First-principles data

1. hexagonal TlI in P6_3/mmc, hexagonal: DFT (LDA) ΔE (vs. Cmcm phase) 102.7 meV atom⁻¹
2. alpha-cristobalite SiO2 in P4_12_12, tetragonal: Tersoff (force field) ΔE (vs. Cmcm phase) -80.14 meV atom⁻¹
3. orthorhombic SrHfO3 in Pnma, orthorhombic: MACE-MPA-0+D3(BJ) (machine-learned potential) ΔE (vs. Cmcm phase) -5.71 meV atom⁻¹
4. rock-salt PbSe in Fm-3m, started as R3m: MACE-MPA-0 (machine-learned potential) (remark: doubtful: it includes the strain energy of another functional's geometry) ΔE (vs. Cmcm phase) -58.26 meV atom⁻¹
5. orthorhombic NaCuO2 in Cmc2_1, orthorhombic: DFT-PBE ΔE (vs. Cmcm phase) 43.36 meV atom⁻¹
6. rock-salt GeS in Fm-3m, cubic: DFT (LDA) ΔE (vs. Cmcm phase) -8.99 meV atom⁻¹
7. tetragonal SrZrO3 in I4/mcm: vdW-DF ΔE (vs. Cmcm phase) 3.43 meV atom⁻¹
8. CuSe in F-43m: PET-OMAD-S (machine-learned potential) (remark: doubtful: it includes the strain energy of another functional's geometry) ΔE (vs. Cmcm phase) 18.64 meV atom⁻¹
9. wurtzite HgS: DFT-PBEsol (remark: doubtful: it includes the strain energy of another functional's geometry) ΔE (vs. Cmcm phase) -216.3 meV atom⁻¹
10. orthorhombic Co2FeAl in Cmmm, orthorhombic: PBE+D2 (remark: doubtful: it includes the strain energy of another functional's geometry) ΔE (vs. Cmcm phase) 13.25 meV atom⁻¹
11. tetragonal CaTiO3: DFT-r2SCAN ΔE (vs. Cmcm phase) 5.78 meV atom⁻¹
12. NaV2O5 in Pmmn, started as Pmn21: MACE-MPA-0 (machine-learned potential) ΔE (vs. Cmcm phase) -18.09 meV atom⁻¹
13. cubic CuO2 in Fd-3m, cubic: DFT-PBEsol (remark: doubtful: it includes the strain energy of another functional's geometry) ΔE (vs. Cmcm phase) 14.43 meV atom⁻¹
14. cubic InI in F-43m, cubic: DFT (LDA) (remark: doubtful: it includes the strain energy of another functional's geometry) ΔE (vs. Cmcm phase) 264.3 meV atom⁻¹
15. hexagonal diamond Si in P6_3/mmc, hexagonal: DFT (LDA) ΔE (vs. Cmcm phase) -89.59 meV atom⁻¹